Computed values

When the reaction H2 → H* + H* on clean Cu(100) surface (A = 1.01 nm² per cell) is calculated with r2SCAN+rVV10, the Bader net atomic charge of the reacting Cu at the saddle point is 0.13 e.